Calculated properties

r²SCAN run on tetragonal Sc₂TaBiO₈ (I4̄), with the lattice vectors of Sc₂TaNbO₈ finished: mean nearest-neighbor separation = 1.984 Å, average nearest-neighbor distance at the 4-coordinate Bi site = 2.018 Å
PBE run on rhombohedral PtNi₅Al₂ (R3̄m), with the lattice vectors of PtCu₅Al₂ finished: mean nearest-neighbor separation = 2.494 Å, first-shell ⟨d⟩ at the Ni site = 2.638 Å
PBE run on rhombohedral AuAgCd₆ (R3̄m), with the lattice vectors of AuAgIn₆ finished: mean nearest-neighbor separation = 2.966 Å, first-shell ⟨d⟩ at the Cd site = 3.208 Å
PBE run on trigonal Lu₂O₂S (P3̄m1), with the lattice vectors of La₂O₂S finished: mean nearest-neighbor separation = 2.434 Å, average nearest-neighbor distance at the 4-coordinate Lu site = 2.378 Å
PBE run on TiMoSi2 (Pmc21), +2.25% biaxial strain in the (100) plane, other dimensions held finished: mean nearest-neighbor separation = 2.534 Å, distance from titanium to the closest atom in its first coordination shell = 2.581 Å, longest Ti–neighbour distance in the first coordination sphere = 2.703 Å
PBE+D3(BJ) run on trigonal Nb₂Mo₂SSe₇ (P3m1), [11̄00] axis strained by +1.6%, remaining dimensions unchanged finished: mean nearest-neighbor separation = 2.540 Å, distance from selenium to the closest atom in its first coordination shell = 2.538 Å, longest Se–neighbour distance in the first coordination sphere = 2.604 Å
r²SCAN+rVV10 run on hexagonal Al₂B₂N₃As (P6̄m2), with the lattice vectors of Al₂B₂N₃P finished: mean nearest-neighbor separation = 1.845 Å, average nearest-neighbor distance at the 3-coordinate As site = 1.845 Å
r²SCAN run on SrCaTa2O6 (Imm2), -3.6% biaxial strain in the (001) plane, other dimensions held finished: mean nearest-neighbor separation = 2.067 Å, distance from strontium to the closest atom in its first coordination shell = 2.436 Å, longest Sr–neighbour distance in the first coordination sphere = 3.248 Å